At the GGA-PBEsol level, tetragonal LaAg₂GeSb in P4/nmm, tetragonal (remark: without LO-TO splitting) shows a highest optical phonon frequency at Γ of 196 cm^-1.
At the HSE06+D3(BJ) level, trigonal ZrSn₂Se₆ in P-31m, trigonal shows a calculated energy gap of 0.74 eV.
At the PET-OMat-S (machine-learned potential) level, tetragonal TaRhNiZn in I-4m2, tetragonal shows a formation enthalpy of -0.39 eV per atom.
At the r²SCAN level, monoclinic Ag₂HgSnS₂Se₂ in Cm, monoclinic shows a photon energy at which the absorption coefficient reaches 10 μm⁻¹ of 1.580 eV, a spectral reflectance at 589 nm of 26.11 %, a 589 nm refractive index of 2.820, a 193 nm refractive index of 2.115 and a k at 193 nm of 1.612.
At the HSE level, orthorhombic AlGaS₃ in Pmm2, orthorhombic shows an electron band mass of 0.32 m0.
At the MACE-MPA-0 (machine-learned potential) level, tetragonal Ca₂Li₄Zn₃Ga in P-4m2, tetragonal (remark: without LO-TO splitting) shows a highest optical phonon frequency at Γ of 361 cm^-1.
According to HSE, tetragonal BaPbAl₄S₈ in P422, tetragonal has a calculated lowest direct bandgap of 4.170 eV.
According to HSE, rhombohedral TaNbCo₃Cu in R3m, rhombohedral (remark: doubtful: a missing or small moment may come from starting with too little spin, or none) has a formation enthalpy of 0.35 eV per atom.
At the r²SCAN level, orthorhombic ordered CuSn₀.₅Si₀.₅P₂ in Aem2, orthorhombic shows a theoretical density of 4.283 g/cm³, a mean nearest-neighbor separation of 2.276 Å, a unit-cell parameter a of 7.625 Å, a length of lattice vector b of 7.481 Å and a c-axis length of 10.81 Å.
At the GGA-PBEsol level, orthorhombic Cu₃SeF₈ in C222, orthorhombic (on the lattice of Cu3TeF8) shows an average DOS within approximately ±0.4 eV of the Fermi level of 0.482 states/eV per atom, a spin polarization near E_F of -63.66 % and a maximum spin magnetic moment on a single atom of 0.342 μ_B.
According to MACE-MPA-0 (machine-learned potential), monoclinic HfGeO₄ in P2₁/c, monoclinic (remark: without LO-TO splitting) has a highest optical phonon frequency at Γ of 759 cm^-1.
According to GGA-PBEsol, hexagonal Mn₅Co in P-62m, hexagonal has a K_0 of 313 GPa.
According to DD-r2SCANH, trigonal SrZrWO₆ in P312, trigonal has a calculated lowest direct bandgap of 6.062 eV.
At the GGA-PBEsol level, tetragonal Zr₂Ag₅ in I4/mmm, tetragonal shows an average DOS within approximately ±0.2 eV of the Fermi level of 0.454 states/eV per atom.
At the evGW0@r2SCAN level, orthorhombic MoF₆ (+1.5% uniaxial strain along [001]) shows a calculated energy gap of 8.21 eV.
According to r²SCAN, cubic Li₃CdIr₄Rh₄Al₄ in P-43m, cubic has a cell volume per atom of 13.3 A^3/atom.